SiI₂N(CH₃)₂(ads) on Si-terminated TiSi₂(111), C54 phase by rev-vdW-DF2 -> q_Bader(ads) -0.62 e, work function change upon adsorption at one adsorbate per 1.36 nm² -0.13 eV, harmonic ν_max of the adsorbate 3039 1/cm